First-principles data

GGA-PBEsol predicts that Cu diffusion along the coincidence interface of Ru(0001) with N-terminated TiN(111) (16:13 coincidence cell, rotation angle 13.9°, TiN strained by 0.3% and 0.3%) (remark: the same calculation in r2SCAN missed its lab check; an idealized interface) has a substitutional Cu energy relative to the most stable Cu site there of 0.00 eV.